First-principles data

Fe2SnI6 in C2/m, #12 / HSE06 (remark: doubtful: it includes the strain energy of another functional's geometry) / E_f -0.67 eV/atom
TlYGeBr6 in P312, #149 / HSE06 / E_f -1.41 eV/atom
SnBe2GeP4 in I-4, #82 / PBEsol / E_f -0.24 eV/atom
SnCdK2Br6 in R3, #146 / PBEsol / E_f -1.31 eV/atom
SnCaO3 in C2/m, #12 / vdW-DF-cx (remark: doubtful: it includes the strain energy of another functional's geometry) / E_f -2.37 eV/atom
Sc2LaF3At6 in Cm, #8 / MS2 (remark: doubtful: it includes the strain energy of another functional's geometry) / E_f -2.16 eV/atom
monoclinic TaBiBa2O6 / vdW-DF-cx (remark: doubtful: it includes the strain energy of another functional's geometry) / E_f -2.90 eV/atom
Cu4RhPtMg2 in I4/mmm, #139 / PBEsol / E_f -0.26 eV/atom
ReTi2B2 in P4/mbm, #127 / r2SCAN+SOC / E_f -0.90 eV/atom
Zr2TiS3Se3 in P3m1, #156 / HSE06+D3(BJ) / E_f -1.59 eV/atom
ZnMg5Te3Se3 in R3, #146 / PET-OMat-S+D3(BJ) (machine-learned potential) / E_f -0.92 eV/atom
PdGeS4 in P2/m, #10 / r2SCAN (remark: doubtful: it includes the strain energy of another functional's geometry) / E_f -0.31 eV/atom
Y3Ca in P-6m2, #187 / HSE06 (remark: doubtful: it includes the strain energy of another functional's geometry) / E_f 0.05 eV/atom
LaBaSi2Ge2 in P-3m1, #164 / HSE06 (remark: doubtful: it includes the strain energy of another functional's geometry) / E_f -0.54 eV/atom
YBa3 in Cmmm, #65 / MS1 / E_f 0.19 eV/atom
InBiS2 in C2/m / MACE-MPA-0 (machine-learned potential) / E_f -0.42 eV/atom